{"compound": "hydroxylated (010) face of beta-Ga₂O₃ bearing 5.8 terminal and 5.8 bridging OH groups per square nanometer", "system": "O atom (in CH3O3S; bonded to S, and to Ga of the surface) of the adsorbed product of the step OH* + MeSO3H → O3SMe* + H2O, surface coverage 0.73 nm⁻²", "method": "PBEsol ΔSCF on r2SCAN+rVV10 geometries", "remark": "its lab check passed, but had no case like this; the product may have lower forms", "O 1s binding energy (referenced to the vacuum level of the adsorbate-free surface, calibrated to one measured line) [eV]": 537.27, "XPS chemical shift of O 1s from the substrate component [eV]": 1.49}
{"compound": "hydroxyl-terminated wurtzite ZnO(0001) with bridging OH at a surface density of 5.6 nm⁻²", "system": "surface O atom (bonded to Zn, and to Si of the adsorbate; accepting an H bond from O; 0.6 Å above the adsorbate-free surface's top heavy atom) beside reacted SiH2I2 (split into SiH2 (on O) and 2 × I (on Zn)), surface coverage 0.92 nm⁻²", "method": "r2SCAN ΔSCF on r2SCAN+rVV10 geometries", "remark": "its lab check passed, but had no case like this; the slab has an unscreened polarization field; the slab's own field lowers the top's lines by roughly 0.2 eV against the substrate's; other products may be lower", "O 1s binding energy (referenced to the vacuum level of the adsorbate-free surface, calibrated to one measured line) [eV]": 533.74, "XPS chemical shift of O 1s from the substrate component [eV]": 0.46, "initial-state contribution to the O 1s core-level shift relative to the substrate peak [eV]": -0.45}
{"compound": "hydroxylated monoclinic HfO2(-111), with 2.3 terminal OH and 2.3 bridging OH per nm²", "system": "surface O atom (bonded to 2 Hf, and to C of the adsorbate; 0.9 Å below the adsorbate-free surface's top heavy atom) beside intact adsorbed CF2, coverage 0.76 per nm²", "method": "PBEsol ΔSCF on r2SCAN+rVV10 geometries", "remark": "its lab check passed, but had no case like this; at best metastable, as a reacted form is lower; a bond of the surface opens", "O 1s binding energy (referenced to the vacuum level of the adsorbate-free surface, calibrated to one measured line) [eV]": 536.96, "XPS chemical shift of O 1s from the substrate component [eV]": 1.61}
{"compound": "hydroxylated monoclinic ZrO₂(-111) surface (4.5 bridging OH/nm²)", "system": "surface O atom (bonded to H and Zr, and to Sn of the adsorbate; accepting an H bond from O; 0.4 Å above the adsorbate-free surface's top heavy atom) beside intact adsorbed Sn(NMe2)4, surface coverage 0.75 nm⁻²", "method": "PBEsol ΔSCF on r2SCAN+rVV10 geometries", "remark": "its lab check passed, but had no case like this; a bond of the surface opens", "O 1s binding energy (referenced to the vacuum level of the adsorbate-free surface, calibrated to one measured line) [eV]": 536.12, "XPS chemical shift of O 1s from the substrate component [eV]": 1.29}
{"compound": "hydroxylated α-Al2O3(0001), with 15.3 bridging OH per nm²", "system": "O atom (in C4H10AlO3; bonded to H, O and Al; donating an H bond to O) of the adsorbed product of the step O-AlEt2* + O3 → O-AlEt(CH2CH2-OOOH)* (earlier: AlEt3 monomer binds at O-H and loses Et as C2H6), coverage 0.73 per nm²", "method": "PBEsol ΔSCF on r2SCAN+rVV10 geometries", "remark": "its lab check passed, but had no case like this; the product may have lower forms; less sure, as electrons probably drifted into a level that the hole pulls down", "O 1s binding energy (referenced to the vacuum level of the adsorbate-free surface, calibrated to one measured line) [eV]": 537.65, "XPS chemical shift of O 1s from the substrate component [eV]": 3.31}
{"compound": "(0001)-oriented hexagonal La₂O₃ with a hydroxylated surface carrying 10.0 OH sites per nm²", "system": "O atom (bonded to H and C, and to La of the surface; donating an H bond to O) of intact adsorbed MeOH, surface coverage 0.83 nm⁻²", "method": "r2SCAN ΔSCF on r2SCAN+rVV10 geometries", "remark": "its lab check passed, but had no case like this; one of several forms of this termination; the surface is metastable, as it has a lower form; a bond of the surface opens; a little less sure, as it converged slowly", "O 1s binding energy (referenced to the vacuum level of the adsorbate-free surface, calibrated to one measured line) [eV]": 536.39}
{"compound": "amorphous InGaZnO₄ with 6.9 OH groups/nm²", "system": "surface O atom (bonded to Ga, and to Al of the adsorbate; accepting an H bond from O; 1.2 Å below the adsorbate-free surface's top heavy atom) beside the adsorbed product of the step O-H* + O-AlEt2* → (O)2AlEt* + C2H6 (earlier: AlEt3 monomer binds at O-H and loses Et as C2H6), surface coverage 0.86 nm⁻²", "method": "PBEsol ΔSCF on r2SCAN+rVV10 geometries", "remark": "its lab check passed, but had no case like this; one small patch, and a learned potential made the glass; the surface is metastable, as it has a lower form; the product may have lower forms", "O 1s binding energy (referenced to the vacuum level of the adsorbate-free surface, calibrated to one measured line) [eV]": 534.51, "XPS chemical shift of O 1s from the substrate component [eV]": -0.14}
{"compound": "(111) face of TiN with a full O adlayer, one-third H-capped, occupying the positions of the missing next N layer", "system": "surface O atom (bonded to 3 Ti, and to Si of the adsorbate; 0.1 Å above the adsorbate-free surface's top heavy atom) beside the adsorbed product of the step O-H* + SiH3(NiPr2) → O-SiH3* + HNiPr2, surface coverage 1.08 nm⁻²", "method": "RPBE ΔSCF on r2SCAN+rVV10 geometries", "remark": "its lab check passed, but had no case like this; an idealized termination; the product may have lower forms", "O 1s binding energy (referenced to the Fermi level, calibrated to one measured line) [eV]": 531.81}